## diamond cubic Si (space group Fd-3m), interstitial Rh, charge 0, spin 1/2, about C2v symmetry, nucleus: Si with 4 Si at 2.34 to 2.39 Å and 1 Rh at 2.50 Å, 2.5 Å from the atom with the most spin, mean of 2 alike
r²SCAN on HSE06 geometries results
remark: sensitive to the k-mesh; the isotropic part lacks core polarization
²⁹Si Fermi contact term: -17.7 MHz
²⁹Si dipolar hyperfine coupling T (A∥ = a_iso + 2T): -8.31 MHz